When tetragonal intermetallic TiV2Fe3 in P4/mmm, tetragonal is calculated with r2SCAN with spin–orbit coupling, the MCA constant is -0.059 MJ/m³ and the E_MCA is -0.0058 meV per magnetic atom. We ran r2SCAN on cubic indium aluminum arsenide InAl3As4 in P-43m, cubic and found that its e⁻ polaron eff. mass is 0.52 m_0 and its hole-polaron mass m_pol is 0.59 m_0.